Compound  Case  Functional  Remark  Result
gaseous HfCp(NMe2)3  name: (cyclopentadienyl)tris(dimethylamido)hafnium  G0W0@ωB97X-D3(BJ)//ωB97X-D3(BJ)  not checked against measurements  EB of occupied level 13 (numbered from the HOMO, degenerate levels grouped) 15.3 eV; EB of occupied level 14 (numbered from the HOMO, degenerate levels grouped) 15.6 eV; EB of occupied level 15 (numbered from the HOMO, degenerate levels grouped) 17.5 eV; EB of occupied level 16 (numbered from the HOMO, degenerate levels grouped) 18.0 eV; EB of occupied level 17 (numbered from the HOMO, degenerate levels grouped) 19.5 eV; EB of occupied level 18 (numbered from the HOMO, degenerate levels grouped) 22.4 eV
gaseous GeCl3(NEtMe)  name: trichloro(ethylmethylamino)germane  G0W0@ωB97X-D3(BJ)//ωB97X-D3(BJ)  -  EB of occupied level 13 (numbered from the HOMO, degenerate levels grouped) 15.6 eV; EB of occupied level 14 (numbered from the HOMO, degenerate levels grouped) 16.3 eV; EB of occupied level 15 (numbered from the HOMO, degenerate levels grouped) 16.4 eV; EB of occupied level 16 (numbered from the HOMO, degenerate levels grouped) 18.1 eV
gaseous tBu-dad  name: 1,4-di-tert-butyl-1,4-diazabutadiene  G0W0@ωB97X-D3(BJ)//ωB97X-D3(BJ)  -  EB of occupied level 13 (numbered from the HOMO, degenerate levels grouped) 15.6 eV; EB of occupied level 14 (numbered from the HOMO, degenerate levels grouped) 16.3 eV; EB of occupied level 15 (numbered from the HOMO, degenerate levels grouped) 17.7 eV; EB of occupied level 16 (numbered from the HOMO, degenerate levels grouped) 18.2 eV; EB of occupied level 17 (numbered from the HOMO, degenerate levels grouped) 19.3 eV
gaseous Co(CO)3(NO)  name: tricarbonyl(nitrosyl)cobalt  G0W0@ωB97X-D3(BJ)//ωB97X-D3(BJ)  not checked against measurements; spin-contaminated  EB of occupied level 13 (numbered from the HOMO, degenerate levels grouped) 17.6 eV; EB of occupied level 14 (numbered from the HOMO, degenerate levels grouped) 19.4 eV; EB of occupied level 15 (numbered from the HOMO, degenerate levels grouped) 19.7 eV; EB of occupied level 16 (numbered from the HOMO, degenerate levels grouped) 21.1 eV; EB of occupied level 17 (numbered from the HOMO, degenerate levels grouped) 22.5 eV; EB of occupied level 18 (numbered from the HOMO, degenerate levels grouped) 35.5 eV
gaseous MoF5  name: molybdenum pentafluoride  G0W0@ωB97X-D3(BJ)//ωB97X-D3(BJ)  not checked against measurements  EB of occupied level 13 (numbered from the HOMO, degenerate levels grouped) 36.9 eV; EB of occupied level 14 (numbered from the HOMO, degenerate levels grouped) 37.4 eV; EB of occupied level 15 (numbered from the HOMO, degenerate levels grouped) 38.3 eV
gaseous P(SH)2  name: bis(sulfanyl)phosphorus  G0W0@ωB97X-D3(BJ)//ωB97X-D3(BJ)  not checked against measurements  EB of occupied level 13 (numbered from the HOMO, degenerate levels grouped) 22.9 eV; EB of occupied level 14 (numbered from the HOMO, degenerate levels grouped) 24.3 eV
gaseous YCl3(OMe2)  name: trichloro(dimethyl ether)yttrium  G0W0@ωB97X-D3(BJ)//ωB97X-D3(BJ)  not checked against measurements  EB of occupied level 13 (numbered from the HOMO, degenerate levels grouped) 23.7 eV; EB of occupied level 14 (numbered from the HOMO, degenerate levels grouped) 25.3 eV; EB of occupied level 15 (numbered from the HOMO, degenerate levels grouped) 32.9 eV; EB of occupied level 16 (numbered from the HOMO, degenerate levels grouped) 33.1 eV; EB of occupied level 17 (numbered from the HOMO, degenerate levels grouped) 34.6 eV
gaseous Zr(MeCp)Me  name: methyl(methylcyclopentadienyl)zirconium  G0W0@ωB97X-D3(BJ)//ωB97X-D3(BJ)  not checked against measurements  EB of occupied level 13 (numbered from the HOMO, degenerate levels grouped) 16.8 eV; EB of occupied level 14 (numbered from the HOMO, degenerate levels grouped) 17.8 eV; EB of occupied level 15 (numbered from the HOMO, degenerate levels grouped) 18.2 eV; EB of occupied level 16 (numbered from the HOMO, degenerate levels grouped) 20.5 eV; EB of occupied level 17 (numbered from the HOMO, degenerate levels grouped) 21.5 eV; EB of occupied level 18 (numbered from the HOMO, degenerate levels grouped) 22.5 eV
gaseous Sb(SiMe3)2  name: bis(trimethylsilyl)antimony  G0W0@ωB97X-D3(BJ)//ωB97X-D3(BJ)  not checked against measurements  EB of occupied level 13 (numbered from the HOMO, degenerate levels grouped) 14.9 eV; EB of occupied level 14 (numbered from the HOMO, degenerate levels grouped) 15.5 eV; EB of occupied level 15 (numbered from the HOMO, degenerate levels grouped) 16.9 eV; EB of occupied level 16 (numbered from the HOMO, degenerate levels grouped) 17.3 eV; EB of occupied level 17 (numbered from the HOMO, degenerate levels grouped) 22.0 eV; EB of occupied level 18 (numbered from the HOMO, degenerate levels grouped) 22.9 eV
gaseous Ir(allyl)2  name: bis(allyl)iridium  G0W0@ωB97X-D3(BJ)//ωB97X-D3(BJ)  not checked against measurements  EB of occupied level 13 (numbered from the HOMO, degenerate levels grouped) 13.3 eV; EB of occupied level 14 (numbered from the HOMO, degenerate levels grouped) 14.1 eV; EB of occupied level 15 (numbered from the HOMO, degenerate levels grouped) 14.7 eV; EB of occupied level 16 (numbered from the HOMO, degenerate levels grouped) 16.3 eV; EB of occupied level 17 (numbered from the HOMO, degenerate levels grouped) 18.6 eV; EB of occupied level 18 (numbered from the HOMO, degenerate levels grouped) 21.6 eV
gaseous VCl3(NiPr2)  name: trichloro(diisopropylamido)vanadium  G0W0@ωB97X-D3(BJ)//ωB97X-D3(BJ)  not checked against measurements  EB of occupied level 13 (numbered from the HOMO, degenerate levels grouped) 12.7 eV; EB of occupied level 14 (numbered from the HOMO, degenerate levels grouped) 12.8 eV; EB of occupied level 15 (numbered from the HOMO, degenerate levels grouped) 13.0 eV; EB of occupied level 16 (numbered from the HOMO, degenerate levels grouped) 13.3 eV; EB of occupied level 17 (numbered from the HOMO, degenerate levels grouped) 13.3 eV; EB of occupied level 18 (numbered from the HOMO, degenerate levels grouped) 13.4 eV
gaseous ZrCl3(OEt)  name: trichloro(ethoxo)zirconium  G0W0@ωB97X-D3(BJ)//ωB97X-D3(BJ)  not checked against measurements  EB of occupied level 13 (numbered from the HOMO, degenerate levels grouped) 24.3 eV; EB of occupied level 14 (numbered from the HOMO, degenerate levels grouped) 24.6 eV; EB of occupied level 15 (numbered from the HOMO, degenerate levels grouped) 30.9 eV; EB of occupied level 16 (numbered from the HOMO, degenerate levels grouped) 38.6 eV
gaseous GaMe(NiPr2)  name: (diisopropylamido)(methyl)gallium  G0W0@ωB97X-D3(BJ)//ωB97X-D3(BJ)  not checked against measurements  EB of occupied level 13 (numbered from the HOMO, degenerate levels grouped) 15.4 eV; EB of occupied level 14 (numbered from the HOMO, degenerate levels grouped) 16.4 eV; EB of occupied level 15 (numbered from the HOMO, degenerate levels grouped) 18.0 eV; EB of occupied level 16 (numbered from the HOMO, degenerate levels grouped) 19.7 eV; EB of occupied level 17 (numbered from the HOMO, degenerate levels grouped) 21.9 eV; EB of occupied level 18 (numbered from the HOMO, degenerate levels grouped) 22.1 eV
gaseous GeOI  name: iodooxogermanium  G0W0@ωB97X-D3(BJ)//ωB97X-D3(BJ)  not checked against measurements  EB of occupied level 13 (numbered from the HOMO, degenerate levels grouped) 28.9 eV
gaseous BMe(NEt2)  name: (diethylamido)(methyl)boron  G0W0@ωB97X-D3(BJ)//ωB97X-D3(BJ)  not checked against measurements  EB of occupied level 13 (numbered from the HOMO, degenerate levels grouped) 19.8 eV; EB of occupied level 14 (numbered from the HOMO, degenerate levels grouped) 21.0 eV; EB of occupied level 15 (numbered from the HOMO, degenerate levels grouped) 22.3 eV; EB of occupied level 16 (numbered from the HOMO, degenerate levels grouped) 23.4 eV; EB of occupied level 17 (numbered from the HOMO, degenerate levels grouped) 24.6 eV; EB of occupied level 18 (numbered from the HOMO, degenerate levels grouped) 28.1 eV
gaseous Si(allyl)F3  name: (allyl)trifluorosilane  G0W0@ωB97X-D3(BJ)//ωB97X-D3(BJ)  -  EB of occupied level 13 (numbered from the HOMO, degenerate levels grouped) 19.4 eV; EB of occupied level 14 (numbered from the HOMO, degenerate levels grouped) 20.0 eV
gaseous Si(OEt)4  name: tetraethoxysilane (TEOS)  G0W0@ωB97X-D3(BJ)//ωB97X-D3(BJ)  -  EB of occupied level 13 (numbered from the HOMO, degenerate levels grouped) 15.8 eV; EB of occupied level 14 (numbered from the HOMO, degenerate levels grouped) 16.4 eV; EB of occupied level 15 (numbered from the HOMO, degenerate levels grouped) 16.8 eV; EB of occupied level 16 (numbered from the HOMO, degenerate levels grouped) 17.7 eV
gaseous TaCl4(OMe)  name: tetrachloro(methoxo)tantalum  G0W0@ωB97X-D3(BJ)//ωB97X-D3(BJ)  not checked against measurements  EB of occupied level 13 (numbered from the HOMO, degenerate levels grouped) 24.5 eV; EB of occupied level 14 (numbered from the HOMO, degenerate levels grouped) 25.1 eV; EB of occupied level 15 (numbered from the HOMO, degenerate levels grouped) 31.6 eV
gaseous Sb(SiMe3)  name: (trimethylsilyl)antimony  G0W0@ωB97X-D3(BJ)//ωB97X-D3(BJ)  not checked against measurements  EB of occupied level 13 (numbered from the HOMO, degenerate levels grouped) 22.1 eV; EB of occupied level 14 (numbered from the HOMO, degenerate levels grouped) 23.0 eV
gaseous TiCp(NH2)2  name: diamido(cyclopentadienyl)titanium  G0W0@ωB97X-D3(BJ)//ωB97X-D3(BJ)  not checked against measurements  EB of occupied level 13 (numbered from the HOMO, degenerate levels grouped) 25.2 eV; EB of occupied level 14 (numbered from the HOMO, degenerate levels grouped) 26.9 eV
gaseous Ru(EtCp)Et(CO)  name: carbonyl(ethyl)(ethylcyclopentadienyl)ruthenium  G0W0@ωB97X-D3(BJ)//ωB97X-D3(BJ)  not checked against measurements  EB of occupied level 13 (numbered from the HOMO, degenerate levels grouped) 14.6 eV; EB of occupied level 14 (numbered from the HOMO, degenerate levels grouped) 14.6 eV; EB of occupied level 15 (numbered from the HOMO, degenerate levels grouped) 14.8 eV; EB of occupied level 16 (numbered from the HOMO, degenerate levels grouped) 15.6 eV; EB of occupied level 17 (numbered from the HOMO, degenerate levels grouped) 16.9 eV; EB of occupied level 18 (numbered from the HOMO, degenerate levels grouped) 17.8 eV
gaseous W(CO)5(N2)  name: pentacarbonyl(dinitrogen)tungsten  G0W0@ωB97X-D3(BJ)//ωB97X-D3(BJ)  not checked against measurements  EB of occupied level 13 (numbered from the HOMO, degenerate levels grouped) 18.8 eV; EB of occupied level 14 (numbered from the HOMO, degenerate levels grouped) 19.2 eV; EB of occupied level 15 (numbered from the HOMO, degenerate levels grouped) 20.3 eV; EB of occupied level 16 (numbered from the HOMO, degenerate levels grouped) 34.6 eV; EB of occupied level 17 (numbered from the HOMO, degenerate levels grouped) 35.1 eV
gaseous Mn(OH)(acac)  name: (acetylacetonato)(hydroxo)manganese  G0W0@ωB97X-D3(BJ)//ωB97X-D3(BJ)  not checked against measurements  EB of occupied level 13 (numbered from the HOMO, degenerate levels grouped) 12.5 eV; EB of occupied level 14 (numbered from the HOMO, degenerate levels grouped) 12.6 eV; EB of occupied level 15 (numbered from the HOMO, degenerate levels grouped) 13.1 eV; EB of occupied level 16 (numbered from the HOMO, degenerate levels grouped) 13.3 eV; EB of occupied level 17 (numbered from the HOMO, degenerate levels grouped) 13.5 eV; EB of occupied level 18 (numbered from the HOMO, degenerate levels grouped) 13.9 eV
gaseous ScCp2(SH)  name: bis(cyclopentadienyl)(sulfanyl)scandium  G0W0@ωB97X-D3(BJ)//ωB97X-D3(BJ)  not checked against measurements  EB of occupied level 13 (numbered from the HOMO, degenerate levels grouped) 20.6 eV; EB of occupied level 14 (numbered from the HOMO, degenerate levels grouped) 22.6 eV; EB of occupied level 15 (numbered from the HOMO, degenerate levels grouped) 27.1 eV; EB of occupied level 16 (numbered from the HOMO, degenerate levels grouped) 37.8 eV
gaseous CoCp(N2)  name: (cyclopentadienyl)(dinitrogen)cobalt  G0W0@ωB97X-D3(BJ)//ωB97X-D3(BJ)  not checked against measurements  EB of occupied level 13 (numbered from the HOMO, degenerate levels grouped) 13.4 eV; EB of occupied level 14 (numbered from the HOMO, degenerate levels grouped) 13.6 eV; EB of occupied level 15 (numbered from the HOMO, degenerate levels grouped) 16.0 eV; EB of occupied level 16 (numbered from the HOMO, degenerate levels grouped) 16.6 eV; EB of occupied level 17 (numbered from the HOMO, degenerate levels grouped) 17.2 eV; EB of occupied level 18 (numbered from the HOMO, degenerate levels grouped) 17.7 eV
gaseous AsFCl  name: chlorofluoroarsenic  G0W0@ωB97X-D3(BJ)//ωB97X-D3(BJ)  not checked against measurements  EB of occupied level 13 (numbered from the HOMO, degenerate levels grouped) 36.7 eV
gaseous MnO3  name: manganese trioxide  G0W0@ωB97X-D3(BJ)//ωB97X-D3(BJ)  not checked against measurements  EB of occupied level 13 (numbered from the HOMO, degenerate levels grouped) 30.5 eV
gaseous SiCl3(iPr-amd)  name: trichloro(N,N'-diisopropylacetamidinato)silane  G0W0@ωB97X-D3(BJ)//ωB97X-D3(BJ)  -  EB of occupied level 13 (numbered from the HOMO, degenerate levels grouped) 14.0 eV; EB of occupied level 14 (numbered from the HOMO, degenerate levels grouped) 14.1 eV; EB of occupied level 15 (numbered from the HOMO, degenerate levels grouped) 14.5 eV; EB of occupied level 16 (numbered from the HOMO, degenerate levels grouped) 15.0 eV; EB of occupied level 17 (numbered from the HOMO, degenerate levels grouped) 15.5 eV; EB of occupied level 18 (numbered from the HOMO, degenerate levels grouped) 16.0 eV
gaseous Co(allyl)(CO)3  name: (allyl)tricarbonylcobalt  G0W0@ωB97X-D3(BJ)//ωB97X-D3(BJ)  not checked against measurements  EB of occupied level 13 (numbered from the HOMO, degenerate levels grouped) 16.3 eV; EB of occupied level 14 (numbered from the HOMO, degenerate levels grouped) 16.7 eV; EB of occupied level 15 (numbered from the HOMO, degenerate levels grouped) 18.8 eV; EB of occupied level 16 (numbered from the HOMO, degenerate levels grouped) 19.0 eV; EB of occupied level 17 (numbered from the HOMO, degenerate levels grouped) 19.2 eV; EB of occupied level 18 (numbered from the HOMO, degenerate levels grouped) 21.9 eV
gaseous SnF2(OH)  name: difluoro(hydroxo)tin  G0W0@ωB97X-D3(BJ)//ωB97X-D3(BJ)  not checked against measurements  EB of occupied level 13 (numbered from the HOMO, degenerate levels grouped) 18.6 eV; EB of occupied level 14 (numbered from the HOMO, degenerate levels grouped) 31.2 eV; EB of occupied level 15 (numbered from the HOMO, degenerate levels grouped) 35.6 eV
gaseous ReOF4  name: tetrafluorooxorhenium  G0W0@ωB97X-D3(BJ)//ωB97X-D3(BJ)  not checked against measurements  EB of occupied level 13 (numbered from the HOMO, degenerate levels grouped) 18.7 eV; EB of occupied level 14 (numbered from the HOMO, degenerate levels grouped) 31.6 eV; EB of occupied level 15 (numbered from the HOMO, degenerate levels grouped) 37.2 eV; EB of occupied level 16 (numbered from the HOMO, degenerate levels grouped) 37.8 eV
gaseous GaMe(OtBu)  name: (tert-butoxo)(methyl)gallium  G0W0@ωB97X-D3(BJ)//ωB97X-D3(BJ)  not checked against measurements  EB of occupied level 13 (numbered from the HOMO, degenerate levels grouped) 22.0 eV; EB of occupied level 14 (numbered from the HOMO, degenerate levels grouped) 22.3 eV; EB of occupied level 15 (numbered from the HOMO, degenerate levels grouped) 24.5 eV; EB of occupied level 16 (numbered from the HOMO, degenerate levels grouped) 25.7 eV; EB of occupied level 17 (numbered from the HOMO, degenerate levels grouped) 25.8 eV; EB of occupied level 18 (numbered from the HOMO, degenerate levels grouped) 29.8 eV